formula  case  functional  remark  log10 of the upper-bound rate coefficient in s⁻¹ (300 °C, 100 Pa N2 buffer gas)
gas-phase reaction Mo((CH3)3CN)2Cl2 → Mo(CH3C(CH3)N)((CH3)3CN)Cl2 + CH3  -  a collision-limit estimate on PBE0-D3(BJ) with Lindemann falloff  not checked against measurements  -2.3
gas-phase reaction Al(acac)Cl2 → Al(CH3)Cl2 + CH3C(O)CHCO  acac: acetylacetonate  transition-state theory on ωB97M(2)//PBE0-D3(BJ) with Lindemann falloff  the same calculation in ωB97M-V missed its lab check on main-group rates; the saddle lies below the separated products; a bond opens before this saddle, over an unknown barrier  -12.3